With r2SCAN with independent particles and HSE06's gap, at long wavelengths, we obtain for Hg2GeO4 (Fddd) a long-wave birefringence by independent particles of 0.183 and a long-wave refractive index by independent particles of 2.07. With r2SCAN+rVV10 with independent particles and HSE06's gap, at long wavelengths, we obtain for molybdenum dibromide dioxide (Cc) a long-wave birefringence by independent particles of 0.607 and a long-wave refractive index by independent particles of 2.49.